Calculated properties

Within r2SCAN, the (11-2) surface of NaHoP4O12 [P21/c] is found to have a surface energy of 0.77 J/m2. The (001) facet of B4HfNb3Re2 [Amm2, No. 38] was studied in r2SCAN, where its surface energy equals 3.45 J/m2.